DFT results

| crystal | space group | system | functional | volume [Å^3/atom] |
|---|---|---|---|---|
| Ti2ZrHfN4 | R3m, #160 | +2% (0001) biaxial strain | GGA-PBE | 11.0 |
| SnZr3Hf4 | Pmm2, #25 | -0.5% axial strain in the [010] direction | GGA-PBEsol | 21.7 |
| GeSb2S2Te2 | I-4m2, #119 | - | GGA-PBEsol | 27.3 |
| Co3Pt | Pm-3m | - | EAM (force field) | 11.9 |